DFT results

At the r²SCAN+U level, LaNiO₄ [No. 2] shows a MFP above which phonons contribute half of κL at room temperature from the Boltzmann transport equation with r²SCAN+U of 19.6 nm and a four-phonon scattering fraction for heat-carrying modes at room temperature from the Boltzmann transport equation with r2SCAN+U of 7.3 %.